compound	symmetry	case	theory	remark	m<sub>e</sub>* [m_0]
mercury(II) sulfate (HgSO<sub>4</sub>)	F-43m	-	PBEsol	-	0.44
CdSnO<sub>2</sub>	Imma	-	PBE+D3(BJ)	doubtful	0.80
ordered Mg<sub>0.5</sub>Zn<sub>0.5</sub>O	Cm	(010) plane strained biaxially by +2%, remaining dimensions unchanged	LDA	-	0.24
zinc tin trioxide (ZnSnO<sub>3</sub>)	R32	(0001)-plane biaxial strain: -1.2%	LDA	-	0.16
SrCaSn<sub>2</sub>O<sub>6</sub>	Fm-3m	external pressure of 5 GPa	PBEsol	-	0.23
ZrSi<sub>5</sub>C<sub>6</sub>	P3m1	-	GFN1-xTB (tight binding)	-	3.85
Ca<sub>2</sub>ZnN<sub>2</sub>	I4/mmm	-	GLLB-SC	doubtful	1.31
ScAl<sub>2</sub>BN<sub>4</sub>	P3m1	-	r2SCAN	-	0.83
alpha-manganous sulfate	-	-	LDA	-	1.85
KScHf<sub>2</sub>O<sub>6</sub>	Amm2	-	PBE	doubtful	2.03
GaAlPAs	Pmm2	under uniaxial strain of -1.6% in the [010] direction	PBEsol	-	0.32
ScGa<sub>2</sub>AlN<sub>4</sub>	Pm	-	revPBE	-	0.27
GaCl2	Pnna	+3% biaxial strain in the (001) plane	PBEsol	doubtful	1.31
Ga<sub>2</sub>Al<sub>2</sub>P<sub>3</sub>As	Pm	(100)-plane biaxial strain: +2.4%	rSCAN	-	0.14
HfGeTiO6	P3m1	-	PBEsol	doubtful	1.33
PdTe2	-	sheet	PBEsol	doubtful	1.27
Ge<sub>4</sub>SSe<sub>2</sub>Te	Pm	(001) plane strained biaxially by +2%, remaining dimensions unchanged	rev-vdW-DF2	-	0.22
ordered Ge<sub>0.2</sub>Si<sub>0.8</sub>C	I-4m2	+2.4% [110] uniaxial strain, lateral dimensions fixed	LDA	doubtful	0.29
h-boron nitride	P6<sub>3</sub>/mmc	(0001)-plane biaxial strain: +1%	rVV10	-	0.55
ordered Mg<sub>0.375</sub>Zn<sub>0.625</sub>Se	Pm	-	PBEsol	-	0.13
orthorhombic lanthanum dititanate	Cmc2<sub>1</sub>	(001)-plane biaxial strain: +3%	r2SCAN	-	1.38
InGaAl2O6	Cm	-	PBE	-	0.28
trigonal elemental selenium	-	(0001)-plane biaxial strain: +1.6%	LDA	-	0.08
Cs6OCl4	R-3c	+2% uniaxial strain along [0001]	r2SCAN	-	0.43
Na4TiSiF12	R-3m	-	LDA	doubtful	7.15
MgMnTe<sub>2</sub>	R3m	-	PBEsol	not the ground state; doubtful	3.10
Zn<sub>4</sub>HfSnO<sub>8</sub>	P2/m	-	r2SCAN	-	0.28
TiSi<sub>3</sub>O<sub>8</sub>	R3m	shear strain of +2.25% between the [0001] and [1-100] directions	PBE	doubtful	4.29
Zn<sub>4</sub>HfSiO<sub>8</sub>	I-4	-	LDA	-	0.34
Al<sub>3</sub>PAs<sub>2</sub>	P3m1	-	PBEsol	-	0.32
Pb4SSeTe2	Pmm2	+0.8% biaxial strain in the (010) plane	PBEsol	doubtful: the gap is so narrow that the bands may be inverted	0.14
Rb<sub>4</sub>ZrSe<sub>4</sub>	P-43m	(110)-plane biaxial strain: -1%	PBEsol	doubtful	0.44